Calculated properties

Compound; Symmetry; Case; Theory; Remark; Excess energy per unit surface area vs. the bulk and free H2 molecules [J/m^2]
4H-carbon; -; (0001) face, H-capped slab of thickness 4.1 Å; DFT (PBEsol); -; -0.988
orthorhombic ordered Si0.5Ge0.5; Pmma, No. 51; (100) face, H-capped slab of thickness 7.9 Å; DFT (PBE); doubtful: it includes the strain energy of another functional's geometry; 0.191
orthorhombic Si3Ge2Sn; Imm2, No. 44; (100) face, H-capped slab of thickness 4.1 Å; DFT (PBEsol); doubtful: it includes the strain energy of another functional's geometry; 0.252
α-Sn; Fd-3m; (110) surface, 7.1 Å film, hydrogen-capped; DFT (LDA); -; 0.445
alpha-germanium; -; (111) face, H-capped slab of thickness 13.1 Å; MACE-MPA-0 (machine-learned potential); -; 0.289
trigonal Ge5Sn; P3m1, No. 156; (11-20) face, H-capped slab of thickness 6.2 Å; DFT (PBEsol); -; 0.349
trigonal GeSi2; P3m1, No. 156; (11-20) face, H-capped slab of thickness 3.9 Å; DFT (r2SCAN); -; 0.182
tetragonal Si5C; I-4m2, No. 119; (100) face, H-capped slab of thickness 3.6 Å; DFT (LDA); doubtful: it includes the strain energy of another functional's geometry; -0.379